MgZnO2(0 1 0) (space group Pmc21), 16.8 Å thick layer; WC; VBM depth below vacuum: 5.1 eV
PtSe4 (space group P21/c), 2D form, 2 ML; LDA; density of electronic states g(E) within roughly 0.2 eV on either side of the Fermi level: 0.382 states/eV per atom
W3MoS4Te4 (space group Cm), 2D form, 2 ML; HISS; VBM depth below vacuum: 5.5 eV
Ba3FeRuZnO9 (space group P3m1); vdW-DF2 (remark: not the ground state); net magnetic moment μ: 0.4 μ_B/atom
YMnRuC2 (space group I-4m2), Mo atom occupying a Ru lattice site, 1 out of 5; LDA (remark: doubtful: it includes the strain energy of another functional's geometry); ΔE_sub: 0.6 eV
TiS3 (space group P21/m), La atom occupying a Ti lattice site, 1 out of 8; r2SCAN; total magnetization of the cell: 1 Bohr magnetons; maximum local spin moment: 0.094 Bohr magnetons
Ti6Ga2C (space group P4/mmm); HSE06; density of electronic states g(E) within roughly 0.4 eV on either side of the Fermi level: 0.667 states/eV per atom
InNiO3 (space group R3c); WC; net magnetic moment μ: 0.2 μ_B/atom